Calculated properties

* BaSrIn4Sb4 [P-3m1]: PET-OMat-S (machine-learned potential) cell volume per atom 36.0 Å³/atom
* PtHgSeTe [P4/mmm]: DFT-r2SCAN cell volume per atom 22.4 Å³/atom